Calculated properties

Task: estimate the r2SCAN meta-GGA result for Cu4ZnP10 in R3m.
Answer: calculated band-gap energy 0.00 eV

Q: What does r2SCANh give for Sr8Pt8Te7SeO48 in P312?
A: The magnetic moment is 0.00 μ_B/atom.

Task: estimate the r2SCAN meta-GGA result for MnPd4Al3 in R-3m.
Answer: rigidity modulus 54 GPa and elastic modulus 145 GPa

Task: estimate the GW (G0W0@r2SCAN) result for Ge2As2Se5 in P-3m1 (start: r²SCAN).
Answer: calculated band-gap energy 0.63 eV